DFT results

cubic Ag$_{3}$TaSe$_{4}$ in No. 215 | DFT (PBE) | directionally averaged hole effective mass (harmonic mean): 0.616 m_0
monoclinic YAlSc$_{4}$In$_{2}$N$_{8}$ in No. 12 | DFT (r2SCAN) | directionally averaged hole effective mass (harmonic mean): 0.517 m_0 | formation energy referenced to the P2/m phases of YSc$_{2}$InN$_{4}$ and AlSc$_{2}$InN$_{4}$: 31.32 meV atom⁻¹
Sn4Si3GeO16 in Pmm2 | DFT-LDA | directionally averaged hole effective mass (harmonic mean): 1.443 m_0
orthorhombic WMoSe$_{4}$ in No. 51, 2D sheet, 1 ML | PBE+D3(BJ) | directionally averaged hole effective mass (harmonic mean): 0.547 m_0
monoclinic Ge$_{3}$Sn$_{2}$SiN$_{8}$ in No. 6 | DFT (r2SCAN) (remark: doubtful) | directionally averaged hole effective mass (harmonic mean): 4.418 m_0
Mg4Zn3O7 in C2/m | revPBE | directionally averaged hole effective mass (harmonic mean): 1.429 m_0
ScInO3 in Pna21 | DFT (PBEsol) (remark: doubtful) | directionally averaged hole effective mass (harmonic mean): 2.041 m_0
ZnCdGeSiO6 in Pc | mBJ | directionally averaged hole effective mass (harmonic mean): 1.957 m_0
WMo3S5Se3 in Pm | rev-vdW-DF2 | directionally averaged hole effective mass (harmonic mean): 0.871 m_0
cubic Cu$_{4}$BrCl$_{3}$ in No. 215 | DFT (r2SCAN) | directionally averaged hole effective mass (harmonic mean): 0.912 m_0 | isotropic shear modulus μ (Hill approximation): 10.06 GPa | Hill Young's modulus E$_{H}$: 28.46 GPa | highest zone-center phonon frequency of the computed cell: 237.9 cm-1 | formation energy referenced to the F-43m phases of CuCl and CuBr: 2.317 meV atom⁻¹ | ν$_{H}$: 0.414
monoclinic WMoS$_{2}$Te$_{2}$ in No. 8 | PBE+D3(BJ) | directionally averaged hole effective mass (harmonic mean): 0.842 m_0
orthorhombic Ge$_{2}$PBr in No. 31 | DFT-LDA | directionally averaged hole effective mass (harmonic mean): 0.407 m_0